First-principles data

* Zn at the Σ3 (112)[1-10] symmetric tilt grain boundary in fcc Ir, most stable site, one solute atom per 0.72 nm²: r2SCAN meta-GGA closest Zn-Ir separation at the solute atom 2.68 Å, Bader partial charge of the Zn impurity atom 0.69 e, site volume of the Zn solute from Voronoi tessellation 14.3 Å³